Computed values

r2SCAN run on amorphous In-Ga oxide (In:Ga = 2:1), In atom (bonded to 6 O; 3.03 Å from the defect) at an O vacancy holding one H (charge -1; as H on metal; the missing O was bonded to 1 In and 2 Ga; nearest metals Ga at 1.8 Å, Ga at 2.0 Å, In at 2.4 Å, Ga at 2.8 Å and In at 3.1 Å) (remark: not checked against measurements; a learned potential made the glass; it may ionize in a larger cell; metals trap two of the electrons, and in HSE06 such forms are almost never as stable as charge +1; without the cell's charged background, about 0.2 eV higher per unit of positive charge; with the core hole its sign may differ) finished: In 1s binding energy shift in the initial-state approximation, relative to the In mean in the pristine film = 0.23 eV, In 1s BE shift (initial state only, same atom, defective minus pristine) = -0.04 eV
r2SCAN run on amorphous In-Ga-Zn oxide (In:Ga:Zn = 10:1:1), In atom (bonded to 5 O; 2.89 Å from the defect) at interstitial H (charge +1; as a hydroxyl; nearest metals Zn at 2.5 Å, In at 2.8 Å, In at 2.9 Å, In at 2.9 Å and In at 3.0 Å) (remark: not checked against measurements; a learned potential made the glass; without the cell's charged background, about 0.2 eV higher per unit of positive charge; with the core hole its sign may differ) finished: In 1s binding energy shift in the initial-state approximation, relative to the In mean in the pristine film = 0.96 eV, In 1s BE shift (initial state only, same atom, defective minus pristine) = 0.14 eV
r2SCAN run on amorphous oxide of In and Zn in the atomic ratio 5:1, In atom (bonded to 6 O; 3.75 Å from the defect) at an O vacancy holding one H (charge -1; as H on metal; the missing O was bonded to 3 In; nearest metals In at 1.7 Å, In at 1.9 Å, In at 2.3 Å, Zn at 3.0 Å and In at 3.8 Å) (remark: not checked against measurements; a learned potential made the glass; it may ionize in a larger cell; metals trap two of the electrons, and in HSE06 such forms are almost never as stable as charge +1; without the cell's charged background, about 0.2 eV higher per unit of positive charge; with the core hole its sign may differ) finished: In 1s binding energy shift in the initial-state approximation, relative to the In mean in the pristine film = 0.25 eV, In 1s BE shift (initial state only, same atom, defective minus pristine) = 0.00 eV